Simulation summary

Calculations on hexagonal niobium diboride (r2SCAN structure) with r2SCAN + Boltzmann transport with a constant relaxation time (remark: this method missed its lab check on Hall coefficients for a constant mean free path) yield an ordinary weak-field Hall coefficient at 295 K (negative if electron-like) (field along a) of -1.29 ×10⁻¹⁰ m³/C, an ordinary weak-field Hall coefficient at 295 K (negative if electron-like) (field along c) of -0.773 ×10⁻¹⁰ m³/C and an ordinary weak-field Hall coefficient at 295 K (negative if electron-like) (averaged over directions) of -1.12 ×10⁻¹⁰ m³/C. Calculations on gaseous Si(OH)2(OEt)⁺ (singlet, cation of: ethoxodihydroxosilicon) with ωB97X-D3(BJ) yield a zero-point energy of 2.753 eV. With r2SCAN, we obtain for vanadium substituting for indium in bixbyite indium(III) oxide (on the In site with 6 O neighbours at a mean 2.19 Å, net spin 1 μB at charge +1 and 2 μB at charge 0) (remark: one charge would lose its carrier to a band; from an extrapolated curve; such values missed their lab check) a relaxation energy (charge 0, from the geometry of charge +1) of 0.73 eV and a Huang Rhys factor (charge 0, from the geometry of charge +1) of 15. Calculations on wurtzite Al0.75Sc0.25N with Ge on 18.8% of the cation sites and compensating vacancies on 6.25% of the cation sites (stress-free, one quasi-random Al24Sc12Ge9N48 cell) with r2SCAN+rVV10 yield a mean Bader charge of Al of 2.50 e, a mean Bader charge of Ge of 2.07 e, a mean Bader charge of Sc of 1.90 e and a mean Bader charge of N of -2.11 e.